## monoclinic HfO<sub>2</sub> in P2<sub>1</sub>/c, Fe dopant on a Hf site, net spin 6 μB at charge +2 and 5 μB at charge +1
DD-r²SCAN + one-dimensional multiphonon theory with HSE06 coupling results
remark: the same atoms are lower as another defect; the spin is unsure; the host also self-traps holes; from an extrapolated curve; such values missed their lab check badly, and real capture can be far faster
hole trapping cross-section at 300 K, direct multiphonon mechanism, trap charge +1 before capture: 6.7e-18 cm²